Computed values

| Crystal | Space group | Case | Functional | Ru displacement from the ideal lattice site [Å] |
|---|---|---|---|---|
| zinc-blende GeSi | No. 216 | Ru substituting for Si, ordered model, neutral | DFT-r2SCAN | 0.00 |